DFT results

According to r²SCAN+rVV10, the etch step *GaBr + HBr(g) → *GaBr-Br + H (on 1 P), where Br is shared with Ga (HBr splitting its H-Br bond; once the site has reacted with 1 HBr) on clean (110) surface of GaP (in-plane supercell area: 1.25 nm2) (remark: not checked against measurements) has an E_ads before reaction (negative = bound) of -0.82 eV.

According to r²SCAN ΔSCF on r²SCAN+rVV10 geometries, an F atom (in ClFH; bonded to Cl) of reacted ClF3 (split into ClF (on H) and 2 × F (on Ge)) on Ge(100)-(2×1), with one H on each dimer atom (coverage 0.78 per nm²) (remark: other products may be lower; less sure, as electrons probably drifted into a level that the hole pulls down) has a F 1s binding energy (referenced to the vacuum level of the adsorbate-free surface, calibrated to one measured line) of 686.83 eV.

At the PBE0-D3(BJ) on r²SCAN+rVV10 geometries level, the reaction Si-N + H2 → Si-H + H-N of one molecule with one Si-N bond in amorphous hydrogenated silicon carbonitride (a-SiCN:H) containing 21 at.% hydrogen (Si46N32C26H28 model) (attack on Si bonded to 4 N, cleaving one typical 1.79 Å bond to N that links 3 Si, at 115° and 124° to that bond) (remark: not checked against measurements; the glass is a bond-switching model; this glass's gap and easiest reactions may be those of defects) shows a ΔE(free molecule + empty glass → pre-reaction complex) of 0.36 eV.

At the HSE06 on r²SCAN geometries level, an In atom (bonded to 5 O and 1 H; to 6 O without the defect; 1.94 Å from the defect) at an O vacancy holding one H (charge +1; as H on metal; the missing O was bonded to 3 In; nearest metals In at 1.9 Å, In at 2.1 Å, In at 2.3 Å, In at 3.1 Å and Ga at 3.3 Å) in amorphous mixed oxide of indium, gallium and zinc in the atomic proportions 2:1:1 (remark: such values missed their lab check, which had only other elements; a learned potential made the glass) shows a ¹¹⁵In quadrupolar coupling constant C_Q of -68 MHz.